{"compound": "V5B2P", "space_group": "I4/mcm, tetragonal", "method": "DFT (r2SCAN)", "plasma frequency [eV]": 2.81, "rms Fermi velocity [×10⁵ m/s]": 3.51, "resistivity times mean free path [×10⁻¹⁶ Ω m²]": 23.0, "lowest plasma frequency [eV]": 2.73, "highest plasma frequency [eV]": 2.96, "resistivity times mean free path along best axis [×10⁻¹⁶ Ω m²]": 20.8}
{"compound": "Zr3NiGe2", "space_group": "Pnma", "method": "DFT (r2SCAN)", "plasma frequency [eV]": 2.23, "rms Fermi velocity [×10⁵ m/s]": 2.56, "resistivity times mean free path [×10⁻¹⁶ Ω m²]": 27.9, "lowest plasma frequency [eV]": 1.76, "highest plasma frequency [eV]": 2.76, "resistivity times mean free path along best axis [×10⁻¹⁶ Ω m²]": 19.8}
{"compound": "Bi3Sn4", "space_group": "R-3m, rhombohedral", "method": "r²SCAN+rVV10", "plasma frequency [eV]": 7.00, "rms Fermi velocity [×10⁵ m/s]": 12.3, "resistivity times mean free path [×10⁻¹⁶ Ω m²]": 13.1, "lowest plasma frequency [eV]": 5.96, "highest plasma frequency [eV]": 7.47, "resistivity times mean free path along best axis [×10⁻¹⁶ Ω m²]": 11.8}
{"compound": "Ga4Pt2La3", "space_group": "C2/m, monoclinic", "method": "DFT (r2SCAN)", "plasma frequency [eV]": 3.07, "rms Fermi velocity [×10⁵ m/s]": 3.52, "resistivity times mean free path [×10⁻¹⁶ Ω m²]": 20.6, "lowest plasma frequency [eV]": 2.05, "highest plasma frequency [eV]": 4.03, "resistivity times mean free path along best axis [×10⁻¹⁶ Ω m²]": 12.8}